Simulation summary

[DFT-LDA] Zn5S2SeTe2 (#20): reciprocal of the direction-averaged inverse hole effective mass = 0.246 m0, energy relative to the Imm2 ordering = -1.328 meV/atom